Simulation summary

- CuTlI₂ (I4/mcm): HSE06+D3 calculated E_g^dir 1.39 eV, theoretical density 7.37 g cm⁻³, formation energy ΔE_cp relative to the most competing phases 15 meV/atom
- Pb₂K₃F₁₁ (I4/m): hybrid DFT (HSE06) calculated energy band gap 5.03 eV
- NbGeSb (P4/nmm): DFT (r2SCAN) theoretical density 8.31 g cm⁻³, formation energy ΔE_cp relative to the most competing phases -47 meV/atom, cohesive energy 4.66 eV/atom, D(E_F) 0.23 per eV per atom
- PdPt4SnP (P4/mmm), (001) surface: DFT (r2SCAN) surface energy 0.92 J m-2
- AlSbO₄ (Pnc2): r2SCAN+rVV10 formation enthalpy -2.35 eV/atom
- HfO₂ with an O vacancy on a threefold site next to Sn (Δμ(O) = −3 eV): VASP (PBEsol, Makov-Payne) thermal trap depth of the first electron 1.80 eV, first-electron lattice relaxation energy E_rel 1.35 eV, vertical trap depth of the first electron 3.15 eV, E_b 0.393 eV
- BaMg2Si2 (I4/mmm): DFT (r2SCAN) magnetization M 0.00 μB/atom
- KVO₃·H₂O (Pna2₁): DFT (r2SCAN) magnetization M 0.00 μB/atom
- TaTi₂CuS₆ (R-3), (11-20) slab: r2SCAN+rVV10 electron work function 5.39 eV
- Ru₂Y₂I (P-6m2): DFT (r2SCAN) theoretical density 6.35 g cm⁻³, cohesive energy 5.06 eV/atom, D(E_F) 0.549 per eV per atom
- Ir₂LaB₂ (Fddd): DFT-PBE formation enthalpy -0.75 eV/atom
- zircon-type ZrSiO₄, gap: HSE06, wavelength: 193, thickness: 500: r2SCAN with independent particles and HSE06's gap, at long wavelengths zero-frequency IPA refractive index n(0) 1.89, IPA birefringence Δn(0) in the static limit 0.058 [measured: refractive index 1.923 (zircon, at 589.3 nm, 293 K), size of the birefringence 0.06 (zircon, at 589 nm, uniaxial positive)]
- Al₂MgSe₂S₂ (R-3m): a fit to the RPA's screening (on r2SCAN's bands) range-separation parameter μ 1.26 Å⁻¹
- Y₂CsTe₃ (P-3m1), (0001) slab: DFT-PBE electron work function 1.51 eV
- Rh₅CeCsAs₂ (P4/mmm): DFT-PBE magnetization M 0.00 μB/atom
- H|Ge1Si1|H at −3% strain with 3.3×10¹² electrons per cm²: Quantum ESPRESSO (PBE, charged gate) Stark shift of the band gap 60 meV, gate voltage V_g 1.68 V, capacitance equivalent thickness 1.87 nm
- AlN (3C polytype, 20 µm layer, dopant conc. 2E+15 cm⁻³): PBE bands corrected to HSE06 with PBE electron-phonon scattering, in energy-diffusion and device equations electrical breakdown voltage 6400 V
- RhNi₃Cs₂As₄ (P-4m2), (0 0 1) slab, alternative termination, non-spin-polarized: DFT-PBE surface energy 0.43 J m-2
- LaSI (Pbca): hybrid DFT (HSE06) calculated energy band gap 3.10 eV
- Fe₂SrBaO₆ (P4/mmm): r2SCAN+U formation enthalpy -2.19 eV/atom
- NbKO₂ (P6₃/mmc): DFT (r2SCAN) calculated energy band gap 1.40 eV
- Na₂KBN₂ (I4/mmm): r2SCAN+rVV10 theoretical density 2.30 g cm⁻³, formation energy ΔE_cp relative to the most competing phases -37 meV/atom, cohesive energy 3.86 eV/atom
- SrPt3 (R-3m): DFT (r2SCAN) magnetization M 0.00 μB/atom
- Li₈O₁₀P₂ (C2/m): DFT (r2SCAN) theoretical density 2.32 g cm⁻³, formation energy ΔE_cp relative to the most competing phases 47 meV/atom, cohesive energy 4.72 eV/atom